Simulation summary

- zinc-blende GeSi in F-43m, No. 216, Ge-site Ir (Ir_Ge), ordered approximant, zero net defect charge, unpaired electrons: 1: PBEsol (remark: from a small supercell, whose images affect the defect strongly) smallest eigenvalue of the on-site force-constant matrix of Ir 17.8 eV/Å², Ir self-force constant in the principal direction of intermediate stiffness 17.8 eV/Å², largest eigenvalue of the on-site force-constant matrix of Ir 20.1 eV/Å²